First-principles data

1. CaBaGe3 (Cmcm): DFT-r2SCAN CIELAB lightness L* 71, redness (a*) -3, color parameter b* 4, CIE 1976 a,b chroma 5
2. L21 InAu2Th: DFT-r2SCAN electronic density of states N(EF) with SO coupling 0.48 per eV per atom